A Ti-on-Mg substitution adjacent to a Na-on-Mg substitution (TiMg–NaMg) in rock-salt MgO (charge 0, spin 1/2, about Cs symmetry, nucleus: Mg with 6 O at 2.08 to 2.13 Å, 2.98 Å from the atom with the most spin, mean of 2 alike) was studied in HSE06 (remark: the isotropic part lacks core polarization), where its principal ²⁵Mg hyperfine value (smallest in size) equals -0.29 MHz, its principal ²⁵Mg hyperfine value (middle in size) equals -0.29 MHz and its principal ²⁵Mg hyperfine value (largest in size) equals -0.78 MHz.